DFT results

Calculations on an O atom (bonded to 2 In and 2 Zn; 2.84 Å from the defect) at interstitial H (charge -1; as H on metal; nearest metals In at 1.8 Å, In at 1.9 Å, Zn at 2.8 Å, Zn at 3.0 Å and Zn at 3.3 Å) in low-density a-InGaZnO$_{4}$ model with ρ = 5.24 g·cm⁻³ with r2SCAN (remark: such values missed their lab check; a learned potential made the glass; usually not the lowest form at this charge; includes a lasting rearrangement of the glass) yield a quadrupole coupling C_Q of ¹⁷O of 2.39 MHz and a field-gradient asymmetry η of 0.09.